Simulation summary

Q: What does PBE0 give for a defect pair of Ca at the Al position and N at the O position in corundum (aluminium oxide) (remark: the host may rearrange around Ca_Al–N_O(+2))?
A: The E_bind for Ca(Al) (q = 0) + N(O) (q = +2) ⇌ (Ca(Al)–N(O)) (q = +2) (positive if bound) is 3.10 eV.

Task: estimate the r2SCAN meta-GGA result for a randomly substituted solid solution of ZrxTi1−xSi (x = 0.25) [#62].
Answer: formation energy from the elements -0.81 eV/atom

Q: What does HSE06 hybrid DFT give for Br interstitial migration in ordered zincblende Si0.5Ge0.5 (q = +1) (remark: At the highest saddle the closed shell isn't the lowest electronic state; not checked against measurements)?
A: The E_mig for diffusion in three dimensions is 1.99 eV.

Task: estimate the r²SCAN+rVV10 result for a (1 1 0) slab of BaSrCa2S4 [#74] (BaSrCa2S4 termination above BaSrCa2S4).
Answer: specific surface energy 0.53 J/m²